* W2MoMn3B4 (Amm2): r²SCAN density 10.87 g/cm³, energy above competing phases 18 meV/atom, cohesive energy 6.02 eV/atom, states at Fermi level 0.30 per eV per atom
* MnPt2 (I41/amd): r²SCAN density 16.51 g/cm³, energy above competing phases 1 meV/atom, cohesive energy 5.46 eV/atom, states at Fermi level 0.35 per eV per atom
* NbNaCs$_{2}$Se$_{4}$ (Fddd, orthorhombic): r2SCAN+rVV10 density 3.88 g/cm³, energy above competing phases 29 meV/atom, cohesive energy 3.82 eV/atom
* Sr8V6O19 (C2): r2SCAN+U density 5.15 g/cm³, energy above competing phases 6 meV/atom
* Mg2CdTe3 (Cc): r²SCAN density 4.39 g/cm³, energy above competing phases 2 meV/atom, cohesive energy 2.78 eV/atom
* La2BiO5 (P21/c): r²SCAN density 7.31 g/cm³, energy above competing phases 82 meV/atom, cohesive energy 5.77 eV/atom, states at Fermi level 0.06 per eV per atom
* InPrBa$_{2}$Se$_{5}$ (Cmc2$_{1}$, orthorhombic): r2SCAN+rVV10 density 5.58 g/cm³, energy above competing phases -12 meV/atom
* Hf$_{15}$SiO$_{32}$ (P1, triclinic): r²SCAN density 9.74 g/cm³, energy above competing phases 52 meV/atom, cohesive energy 7.69 eV/atom
* ordered Hg$_{0.25}$Cd$_{0.75}$Te (P-43m, cubic): r2SCAN+rVV10 density 6.28 g/cm³, energy above competing phases 4 meV/atom, cohesive energy 2.27 eV/atom
* PtHo (Pnma, orthorhombic): r²SCAN density 13.93 g/cm³, energy above competing phases -95 meV/atom, states at Fermi level 0.52 per eV per atom
* Nb$_{6}$RbSe$_{8}$ (P-3, trigonal): r2SCAN+rVV10 density 6.79 g/cm³, energy above competing phases -55 meV/atom, cohesive energy 5.31 eV/atom, states at Fermi level 0.15 per eV per atom
* Fe$_{2}$HoCaO$_{6}$ (Pmn2$_{1}$, orthorhombic): r²SCAN density 6.31 g/cm³, energy above competing phases 3 meV/atom
* Ru$_{6}$Ta$_{2}$B (Fm-3m, cubic): r²SCAN density 13.21 g/cm³, energy above competing phases 14 meV/atom, cohesive energy 7.00 eV/atom, states at Fermi level 0.62 per eV per atom
* YSi$_{2}$ (Cmmm, orthorhombic): r²SCAN density 4.12 g/cm³, energy above competing phases 84 meV/atom, cohesive energy 5.05 eV/atom, states at Fermi level 0.29 per eV per atom [experiment: YSi2 (phase not stated): density = 4.39 g/cm³]
* NbTi$_{3}$N$_{4}$ (Pm-3m, cubic): r²SCAN density 6.18 g/cm³, energy above competing phases 61 meV/atom, cohesive energy 6.68 eV/atom, states at Fermi level 0.43 per eV per atom
* InCuPt$_{2}$ (P4/mmm, tetragonal): r²SCAN density 15.32 g/cm³, energy above competing phases 9 meV/atom, cohesive energy 4.83 eV/atom, states at Fermi level 0.27 per eV per atom
* NiVSi (Pnma, orthorhombic): r²SCAN density 6.25 g/cm³, energy above competing phases -54 meV/atom, cohesive energy 5.27 eV/atom, states at Fermi level 0.22 per eV per atom
* NbScGe (P4/nmm, tetragonal): PBEsol density 6.31 g/cm³, energy above competing phases -4 meV/atom, states at Fermi level 1.22 per eV per atom
* rhombohedral Ge$_{4}$Sb$_{2}$Te$_{7}$: r2SCAN+D4 density 6.31 g/cm³, energy above competing phases 36 meV/atom [experiment: density = 6.408 g/cm³ (trigonal, calculated from lattice parameters)]
* PdLi$_{2}$Ge (F-43m, cubic): r²SCAN density 5.86 g/cm³, energy above competing phases -13 meV/atom, cohesive energy 3.33 eV/atom, states at Fermi level 0.33 per eV per atom
* Hf$_{3}$GeO$_{8}$ (I-42m, tetragonal): r²SCAN density 9.43 g/cm³, energy above competing phases 12 meV/atom, cohesive energy 7.11 eV/atom
* NbTe2 (P-6m2): r2SCAN+rVV10 density 7.00 g/cm³, energy above competing phases -49 meV/atom, cohesive energy 4.47 eV/atom, states at Fermi level 0.43 per eV per atom [experiment: NbTe2 (C2/m): density = 7.6 g/cm³]
* NdCo2Ge2 (No. 139): r2SCAN+rVV10 density 8.22 g/cm³, energy above competing phases -35 meV/atom, states at Fermi level 0.54 per eV per atom
* Bi$_{2}$TiH (R3m, rhombohedral): r²SCAN density 9.16 g/cm³, energy above competing phases 82 meV/atom, cohesive energy 3.08 eV/atom, states at Fermi level 0.46 per eV per atom